DFT results

SCAN run on TiGe₂O₆ [C2, #5] (remark: doubtful: it includes the strain energy of another functional's geometry) finished: alloy formation enthalpy from the P3221 parent compounds TiO₂ and GeO₂ = -1.466 meV per atom